formula, symmetry, case, method, remark, result
aqueous Si-C bond breaking with water as the reactant (Si(OH)₃-CH₂SiH₃ cluster for SiC or SiCO), -, "associative route in pure H₂O, 3 explicit waters in addition to the reactants", r2SCAN-D4/SMD//B3LYP-D4, "this method missed its lab check; in ωB97M-V/SMD it lies below a neighboring minimum, so is no barrier from that side", "relative Gibbs free energy of TS1 (Si-O bond forming and 2 H transfers, 25 °C, separated reactants set to zero) 91.6 kJ/mol"
Zr5Rh2In4, Pbam, "r2SCAN structure, axes c < a < b", r2SCAN + SOC + Boltzmann transport with a constant mean free path, the same calculation in r2SCAN missed its lab check; so anisotropic that a polycrystal's value can lie far from the mean, ordinary low-field Hall coefficient RH for B ∥ a at 295 K (negative for electrons) -12.5 ×10⁻¹⁰ m³/C; ordinary low-field Hall coefficient RH for B ∥ b at 295 K (negative for electrons) -6.98 ×10⁻¹⁰ m³/C; low-field ordinary Hall coefficient RH at 295 K for B ∥ c -80.7 ×10⁻¹⁰ m³/C; direction-averaged ordinary low-field Hall coefficient RH at 295 K (negative for electrons) -33.4 ×10⁻¹⁰ m³/C
the reaction 3 MoO2F2(g) + 2 CH3CH2I(g) → Mo(s) + 2 MoOF3(g) + 4 CO(g) + 5 H2(g) + 2 I(g), -, -, CCSD(T) with measured sublimation enthalpies, -, ΔrH(298 K) 8.36 eV
cubic TiN, Fm-3m, point defect W_Ti, optB86b-vdW on r2SCAN geometries, not checked against measurements, dissolution energy of W with elemental bulk W and Ti as reference states 3.46 eV
splitting of chemisorbed AlHCl₂ into adsorbed AlCl₂ and a hydrogen adatom on Al-terminated Al₃Ta(110), -, -, r2SCAN+rVV10//rev-vdW-DF2, the same calculation in rev-vdW-DF2 missed its lab check; the top lies below the separated reactants or products, Ea from the adsorbed reactant 0.60 eV; energy of the activated complex relative to the reactant in the gas phase -1.79 eV
"β-Si₃N₄(0001) (6.0 NH₂/nm², 6.0 NH/nm²)", -, "N atom (in Cl2H2NSi; bonded to 2 H and Si; donating an H bond to N) of the adsorbed product of the step N-SiCl3* + NH3 → N-SiCl2(NH2)* + HCl (earlier: SiCl4 binds at N-H and loses Cl as HCl), surface coverage 0.67 nm⁻²", PBEsol ΔSCF on r2SCAN+rVV10 geometries, "its lab check passed, but had no case like this; the product may have lower forms", "N 1s BE (vs. E_vac of the adsorbate-free surface, one-point calibration to experiment) 402.61 eV; ΔEB(N 1s) relative to the substrate line 2.06 eV"
Ir(111)/double-layer graphene coincidence interface containing S, -, "one solute atom in 0.83 nm², cells matched 13:16 at the surfaces, in-plane twist 13.9°, graphene strains -0.5% and -0.5%", r2SCAN+rVV10, "the same calculation in r2SCAN missed its lab check; an idealized interface, with no sites tried inside the graphene", Rice-Wang cohesion enhancement per segregant atom on the graphene fracture face (negative values indicate embrittlement) 3.65 eV; change in the work of separation per area (solute on the graphene fracture surface) 0.71 J/m²
gas-phase NCO⁺ formation via e⁻ + MgCl(NCO) → MgCl + NCO⁺ + 2e⁻, -, -, PBE0-D3(BJ)//ωB97X-D3(BJ), not checked against measurements, "Eth (thermochemical, 0 K) 16.29 eV"
gas-phase CO⁺ formation via e⁻ + InBr₃(CO) → InBr₃ + CO⁺ + 2e⁻, -, -, CCSD(T)//ωB97X-D3(BJ), not checked against measurements, "Eth (thermochemical, 0 K) 14.29 eV"
α-cristobalite SiO₂(101) surface with 4.9 single silanol groups per nm², -, "O atom (in C4H9Cl2HfO; bonded to C and Hf; accepting an H bond from O) of the adsorbed product of the step O-HfCl3* + tBuOH → O-HfCl2(OtBu)* + HCl (earlier: HfCl4 binds at O-H and loses Cl as HCl), surface coverage 0.61 nm⁻²", r2SCAN ΔSCF on r2SCAN+rVV10 geometries, not checked against measurements; the product may have lower forms, core-level O 1s binding-energy shift (relative to O bonded to H and C in gaseous tBuOH) -1.37 eV; initial-state part of the O 1s shift (relative to O bonded to H and C in gaseous tBuOH) 0.70 eV; final-state (screening) part of the O 1s shift (relative to O bonded to H and C in gaseous tBuOH) -2.07 eV
chlorine incorporated on the nickel sublattice at the Σ5 (210) symmetric tilt grain boundary about [001] in CsCl-type NiAl, -, 5.45 solute atoms/nm², PBEsol + Landauer transport, the same calculation in r2SCAN missed its lab check on pure metals' clean boundaries; the solute changed the boundary's structure; may not be converged, increase in resistance-area product over the clean boundary 1.09 fΩ m²; resistance–area product (RA) 1.87 fΩ m²; average probability of electron reflection 65.7 %; specific Landauer conductance (per unit area) 0.3505 ×10¹⁵ S/m²
gaseous HfCp(OMe)3, -, name: (cyclopentadienyl)trimethoxohafnium, ωB97M-V//ωB97X-D3(BJ), not checked against measurements; the ion is at best metastable, AEA -0.82 eV; vertical detachment energy of the anion 0.73 eV